Formula	Space group	Method	Remark	Energy of mixing ΔE_mix (reference states: Ga2AsSb and In2AsSb, both in space group P3m1) [meV atom⁻¹]
In3GaAs2Sb2	P3m1	DFT (PBEsol)	doubtful: it includes the strain energy of another functional's geometry	-2.926